Calculated properties

HfZr2TiO8 in C222, -2% uniaxial strain along [100] by r2SCAN meta-GGA → strain-induced change in total energy 2.302 meV atom⁻¹, longitudinal stress in uniaxial tension (+) or compression (−) -2.616 GPa
BaAs2 in P6/mmm by PW91 (remark: doubtful) → average Fermi velocity 3.841 10⁵ m/s
AuCuSn2 in R-3, -1% biaxial strain in the (0001) plane by DFT-LDA → theoretical band gap Eg 0.00 eV
SiAl2 in P6222 by RPBE → volume per atom 16.1 Å³/atom